{"formula": "gas-phase reaction La(OtBu)3 → La(OH)(OtBu)2 + Me2C=CH2", "xc": "PBE0-D3(BJ)", "size of the imaginary frequency along the reaction coordinate at the transition state [cm⁻¹]": 1237, "breaking C-H bond length in the transition state [Å]": 1.622, "breaking O-C bond length in the transition state [Å]": 1.632, "RTS(O-H) for bond formation [Å]": 1.096}
{"formula": "SiO2 on the polar faces of GaN", "case": "O vacancy (charge 0; 3.6 Å into the amorphous SiO2 from the interface at the Ga face (0001) of GaN; nearest its centre are Si at 1.4 Å, Si at 1.4 Å and O at 2.4 Å) in a stack", "xc": "PBEsol on HSE06 geometries", "remark": "atoms' shifts narrowly missed their lab check; one small model of the interface", "average initial-state Si 2p BE shift due to the defect for 2 atoms 1.4 Å from its center [eV]": -0.15, "average initial-state O 1s BE shift due to the defect for 2 atoms 2.4 Å from its center [eV]": -0.01, "defect-induced initial-state O 1s CLS of a single atom at 2.5 Å from the centre of the defect [eV]": -0.04, "defect-induced initial-state O 1s CLS of a single atom at 2.6 Å from the centre of the defect [eV]": -0.09, "mean initial-state O 1s core-level shift (CLS) in binding energy due to the defect for 2 atoms at 2.7 Å from its centre (lower in value of 2 inequivalent sets there) [eV]": -0.20, "mean defect-induced chemical shift of the oxygen 1s binding energy (initial state, 2 atoms, higher-valued of 2 environments at 2.7 Å from the defect centre) [eV]": 0.17}
{"formula": "bare Pt(111) surface", "case": "one impact of a neutral 4 eV Xe atom, at peak projectile force in an impact at 45° to the surface normal on a slab at 0 K, incoming line at perpendicular distances of 0.94 and 1.90 Å from two uppermost Pt atoms", "xc": "RPBE on r2SCAN geometries", "remark": "not checked against measurements; one trajectory, not a mean", "potential energy U, with U = 0 for the slab at rest and the projectile infinitely far away [eV]": 1.81}
{"formula": "TiN(001)/a-HfO₂/TiN(001) MIM structure with 5.2 added oxygen atoms per nm²", "case": "O atom (bonded to 2 Ti at 1.94 to 2.00 Å and 2 Hf at 2.54 to 2.56 Å; 1.9 Å into the amorphous HfO2 from the electrode's outer plane) in a stack", "xc": "PBEsol ΔSCF on r2SCAN geometries", "remark": "atoms' shifts narrowly missed their lab check; one small model of the interface; the stack has a lower, rebuilt form; the oxide's binding energies are probably too high", "O 1s binding energy relative to the Fermi level, calibrated to one measured line [eV]": 529.58}
{"formula": "the Si-terminated fluorite CoSi2(111) / MnP-type NiSi(010) junction", "case": "listed from the bottom up, matched at 9:4 surface cells, strained by up to 2.3%, each crystal's close-packed rows turned from the last one's by 14°", "xc": "r2SCAN + Landauer transport", "remark": "this method missed its lab check on sharp joins of pure metals; an idealized interface", "area-specific resistance [fΩ m²]": 2.30, "average electron backscattering probability at the interface for incidence from the lower CoSi₂ [%]": 67.9, "mean interface reflection probability for electrons from the upper NiSi [%]": 52.6, "specific Landauer conductance (per unit area) [×10¹⁵ S/m²]": 0.2619}
{"formula": "β-Ga2O3", "sg": "C2/m", "case": "interstitial N, net spin 1 μB at charge 0 and 0 μB at charge -1, in a metastable form at charge 0", "xc": "r2SCAN", "ΔQ in the one-dimensional configuration coordinate diagram (0/-1) [amu^½ Å]": 2.53, "max. atomic displacement, 0/-1 [Å]": 0.21}
{"formula": "CH₂CH adsorbate on the mixed molybdenum/nitrogen termination of beta-Mo₂N(001)", "xc": "rev-vdW-DF2", "remark": "this method missed its lab check", "E_f (vs. CH₄(g), H₂(g)) [eV]": 1.31}
{"formula": "amorphous SiO2 with 4.1 OH per nm²", "case": "Si atom (in SiH3; bonded to 3 H, and to O of the surface) of the adsorbed product of the step O-H* + Si2H6 → O-SiH3* + SiH4, coverage 0.69 per nm²", "xc": "r2SCAN ΔSCF on r2SCAN+rVV10 geometries", "remark": "not checked against measurements; one small patch, and a learned potential made the glass; the surface is metastable, as it has a lower form; the product may have lower forms", "Si 2p3/2 BE shift (reference: Si attached to Si and 3 H in Si₂H₆ vapor) [eV]": 0.79, "initial-state contribution to the Si 2p3/2 core-level shift relative to Si bonded to 3 H and Si in gas-phase Si₂H₆ [eV]": 0.97, "Si 2p3/2 BE shift due to final-state effects (ref. Si bound to 3 H and Si in Si₂H₆ vapour) [eV]": -0.18}
{"formula": "gaseous ZrClBr", "case": "name: bromochlorozirconium", "xc": "ωB97M-V//ωB97X-D3(BJ)", "remark": "not a one-electron transition, so may not be a spectrum's first strong band", "IE_v [eV]": 7.41}
{"formula": "amorphous InGaZnO₄", "case": "In atom (bonded to 6 O; 3.95 Å from the defect) at interstitial H (charge -1; as a hydroxyl; nearest metals Zn at 2.4 Å, Zn at 2.6 Å, In at 2.8 Å, In at 2.8 Å and In at 2.9 Å)", "xc": "r2SCAN", "remark": "not checked against measurements; a learned potential made the glass; it may ionize in a larger cell; metals trap two of the electrons, and in HSE06 such forms are almost never as stable as charge +1; without the cell's charged background, about 0.2 eV higher per unit of positive charge; with the core hole its sign may differ", "initial-state In 1s core-level binding energy shift relative to the In average in the defect-free film [eV]": -0.27, "In 1s BE shift (initial state only, same atom, defective minus pristine) [eV]": -0.01}
{"formula": "amorphous indium-zinc oxide (1:5 In:Zn)", "case": "Zn atom (bonded to 4 O; 2.50 Å from the defect) at an O vacancy holding two H (charge +2; as one H on metal and a hydroxyl; the missing O was bonded to 1 In and 3 Zn; nearest metals Zn at 1.9 Å, Zn at 2.2 Å, In at 2.3 Å, Zn at 2.8 Å and Zn at 3.1 Å)", "xc": "r2SCAN", "remark": "such values missed their lab check; a learned potential made the glass", "⁶⁷Zn quadrupole coupling constant (C_Q) [MHz]": -20.9, "EFG asymmetry parameter η": 0.84}
{"formula": "[OsO₄]⁰(aq)", "case": "tetrahedral configuration, multiplicity 1", "xc": "B3LYP-D4/C-PCM with no outer waters", "largest harmonic vibrational wave number ν̃ [cm⁻¹]": 1018}